Simulation summary

DFT-PBEsol run on K2CoSnO4 (potassium cobalt tin oxide) (space group I-4), neutral V_K (site 2 of 2), 32-atom host supercell, chemical potentials taken from the elemental phases finished: ΔE_f = 1.98 eV
DFT-PBEsol run on Ti-Nb-Mo compound TiNb2Mo (space group Fm-3m), (110) face, 9.1 Å thick film finished: WF = 4.50 eV
HISS run on KInGe2O6 (space group C2/c), (001) face, 5.4 Å thick film finished: calculated energy band gap = 3.41 eV
hybrid DFT (HSE06) run on Hf2Ir (space group I4/mmm) finished: calculated energy band gap = 0.00 eV
DFT (r2SCAN) run on Mn-Cu-Al compound Mn4CuAl5 (space group P4/mmm) finished: bulk modulus B_0 = 112 GPa
TASK run on Li4Sr3Si2N6 (space group C2/m), C substituting for N (7-fold site), 1 in 18 finished: total magnetic moment per cell = 1 μB, largest on-site spin moment = 0.372 μB
HISS run on Sr2Cu4ZnSi3 (strontium copper zinc silicide) (space group C222), Ge_Si (4-fold site), 1 of 9 replaced finished: DOS within ~0.4 eV of E_F = 0.301 states/eV per atom
DFT (r2SCAN) run on Fe-Co-Pd compound FeCoPd2 (space group I4/mmm), neutral V_Fe, 32-atom simulation cell finished: average displacement of first-nearest-neighbor atoms away from the defect site = -0.001 Å, displacement d_max of the most displaced host atom = 0.093 Å
DFT-PBEsol run on FrPbCO3F (space group P-6m2), (11-20) face, 8.1 Å thick film (remark: doubtful: the cell isn't fully relaxed) finished: electron affinity χ = 2.18 eV
DFT-PBEsol run on InGaAlN3 (space group Cc) finished: bulk modulus B_0 = 174 GPa
SevenNet-l3i5 (machine-learned potential) run on Sc3RhAl3Si2 (scandium rhodium aluminum silicide) (space group P-62m) finished: lowest Γ-point phonon frequency excluding acoustic modes (imaginary reported as negative) = 129.5 1/cm
DFT-PBEsol run on ordered CdS0.75Te0.25 (space group R3m), (11-20) face, 10.6 Å thick film finished: ionisation energy = 5.44 eV